Calculated properties

amorphous Ta<sub>2</sub>O<sub>5</sub> surface with an OH density of 4.7 nm⁻², reaction Mo(MeCp)(CO)2(NO) → Mo(CO)2(NO)* + MeCp* (Mo(MeCp)(CO)2(NO) = dicarbonyl(methylcyclopentadienyl)(nitrosyl)molybdenum), slab cell with a surface area of 1.27 nm² by ωB97M-V//r²SCAN+rVV10 (remark: not checked against measurements; one patch of a glass that a learned potential made; the slab has a lower form) => reaction energy (from the separated reactants to the adsorbed products, with the surface annealed) -0.32 eV
bare Cu(111), reaction [C4H9S]* + Cu(hfac)2 → hfac* + [C4H9S]Cu(hfac)* (Cu(hfac)2 = bis(hexafluoroacetylacetonato)copper) at a full inhibitor layer of butanethiol (bound by BuSH → C4H9S* + ½ H2; 6.1 per nm²), 1.48 nm² cell by rev-vdW-DF2//r²SCAN+rVV10 (remark: not checked against measurements; a higher saddle may lie on the way; a surface atom is drawn up, over an unknown barrier; an inhibitor lifts off the surface, over an unknown barrier; includes a rearrangement of the surface; the top may be a constrained point on the way into the layer) => transition-state energy (relative to the separated reactants) 1.31 eV
Co (0001), bare, reaction Ru(EtCp)2 → C14H17Ru* + H* (by C-H scission; Ru(EtCp)2 = bis(ethylcyclopentadienyl)ruthenium) at a full inhibitor layer of butylphosphonic acid (bound by BuPO3H2 → PC4H10O3* + ½ H2; 5.4 per nm²), slab cell with a surface area of 1.47 nm² by r²SCAN+rVV10 (remark: not checked against measurements; a structure isn't fully relaxed; a surface atom is drawn up, over an unknown barrier; from a constrained structure, not a true saddle; the inhibitors move aside, over an unknown barrier) => transition-state energy (relative to the separated reactants) 4.51 eV, activation barrier (from the adsorbed state) 4.99 eV, shift of the transition-state energy by the inhibitor (inhibited less uninhibited surface, each at its best site) 5.12 eV
amorphous HfO2 with 6.7 OH per nm², (cyclopentadienyl)tris(dimethylamido)hafnium adsorbed on a full inhibitor layer of 1,2,4-triazole (bound by triazole + OH* → C2H2N3* + H2O; 4.2 per nm²), less one molecule per cell,, 1.19 nm² cell by rev-vdW-DF2//r²SCAN+rVV10 (remark: not checked against measurements; one patch of a glass that a learned potential made) => molecular adsorption energy (negative if bound) -0.87 eV
bare W(110), reaction C4H10N* + H2 → BuNH2 + H* at a full inhibitor layer of butylamine (bound by BuNH2 → C4H10N* + ½ H2; 6.1 per nm²), 1.48 nm² cell by RPBE//r²SCAN+rVV10 (remark: r2SCAN+rVV10 missed its lab check on layers' densities and losses; a higher saddle may lie on the way) => transition-state energy (relative to the separated reactants) 0.71 eV, largest barrier from a minimum on the path itself 1.70 eV
clean NiSi(010) facet (space group No. 62 in the Pnma setting, shortest lattice vector b), MoO2Cl2 adsorbed, slab cell with a surface area of 1.13 nm² by r²SCAN+rVV10 (remark: a structure isn't fully relaxed; includes a rearrangement of the surface; the adsorbed molecule has a nearly broken bond; the slab has a lower form) => change in the cell's dipole moment on adsorption (positive if its positive end points outward) -0.17 e Å, change in work function on adsorption 0.27 eV, zero-point correction to the adsorption energy 0.02 eV, harmonic entropy of adsorption (250 °C, 1 bar) -188 J/(mol K)
bare TiN(100), reaction C8H18O3P* + H2 → OctPO3H2 + H* at a full inhibitor layer of octylphosphonic acid (bound by OctPO3H2 → PC8H18O3* + ½ H2; 5.0 per nm²), 1.78 nm² cell by rev-vdW-DF2//r²SCAN+rVV10 (remark: r2SCAN+rVV10 missed its lab check on layers' densities and losses) => reaction energy (from the separated reactants to the adsorbed products) 1.25 eV, reaction energy (from the separated reactants to the separated products) 4.13 eV, desorption energy of the gaseous product 2.88 eV
disordered RuO2 layer on Ru(0001), with 3.8 OH per nm² (a model of ruthenium's native oxide), reaction [C5H7O2]* + MoCl5 → Cl* + [C5H7O2]MoCl4* at a full inhibitor layer of acetylacetone (enol) (bound by Hacac + OH* → C5H7O2* + H2O; 2.5 per nm²), 1.57 nm² cell, gas at 10 Pa by transition-state theory on optB88-vdW//r²SCAN+rVV10 (remark: not checked against measurements; from a constrained structure, not a true saddle; its electronic state is in doubt; one patch of a glass that a learned potential made; the product can fall back, so it assumes a further step that takes 1 s; the top may be a constrained point on the way into the layer; with estimated vibrations) => log10 of the net rate per site in s⁻¹, ignoring competing reactions (250 °C) -19.8, log10 of the net rate per site in s⁻¹, ignoring competing reactions (400 °C) -16.9, log10 of the net rate per site in s⁻¹, ignoring competing reactions (550 °C) -16.4